DFT results

HSE06+D3 gives NbInF8 (Amm2, No. 38) a strong optical absorption onset E_onset at 10 μm⁻¹ of 7.076 eV, an optical reflectance for 589 nm light of 4.675 %, an optical constant n at 589 nm of 1.552, an extinction coefficient at 589 nm of 0.000, an optical constant n at 193 nm of 1.806 and an extinction coefficient at 193 nm of 0.010.

DFT (PBEsol) gives Zr2NiGa3 (R-3m) a DOS within ~0.2 eV of EF of 0.921 states/eV per atom.